Simulation summary

Q: What does GGA-PBE give for Sc2In2AlGa3O12 (R3)?
A: The electron effective mass m* is 0.30 m_e.

Task: estimate the GGA-PBEsol result for the (100) surface of TaMo (Cmmm) (9.6 Å film).
Answer: density of states N(E) averaged over approximately EF ± 0.2 eV 1.220 states/eV per atom

Task: estimate the GGA-PBEsol result for the (001) surface of B20 manganese silicide (4.5 Å film).
Answer: net magnetization 1.11 μB/atom

Q: What does r²SCAN give for MgCdZn2S4 (R3m) (remark: doubtful: it includes the strain energy of another functional's geometry)?
A: The ΔHf is -1.07 eV per atom.

Q: What does MACE-MPA-0 (machine-learned potential) give for ScZnAlO4 (R3m)?
A: The softest optical mode frequency at q = 0 (negative if unstable) is 104.4 1/cm.

Task: estimate the HSE06@PBE result for the (010) surface of HfSnO4 (Cmmm) (13.6 Å film).
Answer: electron affinity (EA) 5.06 eV

Task: estimate the PBEsol+D3(BJ) result for an ultrathin sheet of CuSnO2 (P4mm) (3 layers) (remark: doubtful: the k-mesh, or the interpolation on it, may be too coarse).
Answer: E_vac − EF 5.04 eV

Task: estimate the GGA-PBE result for the (111) surface of PdPt3 (Pm-3m) (9.1 Å film).
Answer: E_vac − EF 5.58 eV

Task: estimate the r²SCAN result for the (11-20) surface of AlTaCSi (R3m) (4.5 Å film).
Answer: E_vac − EF 4.13 eV

Q: What does PBE+D3(BJ) give for Bi replacing Se (Bi_{Se}) in HfTiSe2Te2 (P2/m) (1 in 8)?
A: The density of states N(E) averaged over approximately EF ± 0.4 eV is 0.456 states/eV per atom.

Task: estimate the r2SCAN+D3(BJ) result for an ultrathin sheet of Sb2Se2Te (R3m) (2 layers).
Answer: cleaving energy 0.36 J/m^2

Q: What does r2SCAN+D3(BJ) give for the (001) surface of In3GaBi4 (I-42m) (9.8 Å film)?
A: The E_vac − EF is 4.46 eV.

Task: estimate the GGA-PBEsol result for the (11-20) surface of VSiC2 (P3m1) (4.7 Å film).
Answer: density of states N(E) averaged over approximately EF ± 0.2 eV 0.395 states/eV per atom

Task: estimate the LAK result for Hf2Zr2TiWN6 (C2).
Answer: density of states N(E) averaged over approximately EF ± 0.4 eV 0.362 states/eV per atom

Q: What does PET-OMat-S (machine-learned potential) give for Hg substituting for Ga in CuGaSSe (I212121) (1 in 8)?
A: The substitutional energy is 1.37 eV.

Q: What does HSE06@PBE give for the (100) surface of TeSe (C2) (22.3 Å film)?
A: The theoretical band gap is 0.71 eV.
In the lab, bulk Se0.5Te0.5 (alloy, P3121) shows an optical gap of 0.75 eV (approximate, nominal composition, optical absorption).